Calculated properties

When O6Rh3Sr (P21/m) is calculated with PBEsol, the ρ is 5.97 g/cm³, the energy relative to the most stable decomposition products is 36 meV/atom and the total DOS at the Fermi energy is 0.47 per eV per atom.
When Cs2RbAl2AsSe3 (P21/m) is calculated with r2SCAN+rVV10, the ρ is 4.02 g/cm³, the energy relative to the most stable decomposition products is 38 meV/atom and the cohesive energy is 3.54 eV atom⁻¹.
When B16Hg2V9 (P-6m2) is calculated with r2SCAN, the ρ is 7.02 g/cm³, the energy relative to the most stable decomposition products is 67 meV/atom, the cohesive energy is 5.94 eV atom⁻¹ and the total DOS at the Fermi energy is 0.45 per eV per atom.
We ran r2SCAN on NaTiVO4 (Pnma) and found that its ρ is 4.28 g/cm³, its energy relative to the most stable decomposition products is -7 meV/atom and its cohesive energy is 5.94 eV atom⁻¹.